When an O vacancy near the interface of amorphous HfO2 on amorphous Al2O3 (3.1 Å into the amorphous Al2O3 from interface 2, at a site bonded to 3 Al) is calculated with TASK (remark: one site in one model; shallow levels aren't counted; the defect moves or rebonds away from this site; a lower structure may be missing), the stable charge state q at E_F = E_V (amorphous HfO₂) is 2 e and the thermodynamically stable charge state for E_F at the a-HfO₂ CBM is 0.00 e.

We ran TASK on interstitial-type H defect near the boundary of non-crystalline HfO₂ on non-crystalline SiO₂ (depth of 2.3 Å in amorphous SiO₂ from interface 2, 1 O neighbor(s) in charge state +1, 1 Si neighbor(s) in charge state -1) (remark: one site in one model; shallow levels aren't counted; its depth differs with its charge) and found that its stable charge state q at E_F = E_V (amorphous HfO₂) is 1 e and its thermodynamically stable charge state for E_F at the a-HfO₂ CBM is -1 e.